First-principles data

Rb2ZrBr2Cl4 [I4/m, no. 87] / r2SCAN+rVV10 / density: 3.46 g/cm^3 / energy relative to competing phases: 2 meV atom⁻¹ / cohesion energy: 3.94 eV/atom
Mg2PdGa [P63/mmc, no. 194] / DFT (PBEsol) / density: 5.26 g/cm^3 / electronic density of states at the Fermi level N(E_F): 0.29 per eV per atom